Formula	Space group	Functional	Remark	Formation energy [eV per atom]
PtSnZrS₆	P3m1, trigonal	PET-OMAD-S+D3(BJ) (machine-learned potential)	doubtful: it relaxed to a cell whose proportions differ from the given one's by over 8%	-0.9
SnAuY	P6₃mc, hexagonal	PBEsol	-	-0.9
WScBe₂S₃O₃	P1, triclinic	PBEsol	-	-1.7
GaAlSrS₂Se₂	Ama2, orthorhombic	r2SCAN+D4	-	-1.5
YLa₇Se₁₂	C2, monoclinic	r2SCAN	-	-2.3
vacancy-ordered double perovskite cesium hexachloroplumbate(IV)	-	LDA	-	-1.6
ordered Cs₀.₅K₁.₅Se	P-4m2, tetragonal	r2SCAN	-	-1.3
In₄Zn₄Sr₃Ba	Pm, monoclinic	r2SCAN+SOC	-	-0.4
ordered Hf₀.₅Ti₀.₅Te₂	I-4m2, tetragonal	PBEsol	-	-0.5
Al4NPAs2	P-42m	PBEsol	-	-0.5
AlGaYAs₃	C222₁, orthorhombic	PBEsol	-	-0.5
Cd₆S₅Se	P31m, trigonal	rev-vdW-DF2	-	-0.7
Ca₄As₂BrI	R-3m, rhombohedral	PBEsol	-	-1.6
Zn6S4SeTe	P3m1	r2SCAN	-	-0.9
Ir₃Nb	P6₃/mmc, hexagonal	AM05	doubtful: it includes the strain energy of another functional's geometry	-0.6
Mn₃Te₄	R-3m, rhombohedral	PET-OMat-S (machine-learned potential)	doubtful: it includes the strain energy of another functional's geometry	-0.1
SnSr₄GeO₈	C2/m, monoclinic	LDA	doubtful: it includes the strain energy of another functional's geometry	-2.8
chalcopyrite TlAgSe₂	-	r2SCAN+SOC	-	-0.2
BiSb₃Se₄Te₂	R3m, rhombohedral	rVV10	-	-0.2
AgMgRhH6	F-43m	RPA@r2SCAN	-	-0.1
ordered HgSe₀.₇₅S₀.₂₅	Amm2, orthorhombic	PET-OMat-S (machine-learned potential)	-	-0.2
SnHgCuAuS₄	I-4, tetragonal	r2SCAN	-	-0.3
Al₇P₂As₂Sb₃	R3m, rhombohedral	PET-OMat-S (machine-learned potential)	-	-0.3
In₃TeIS	P3m1, trigonal	r2SCAN	-	-0.5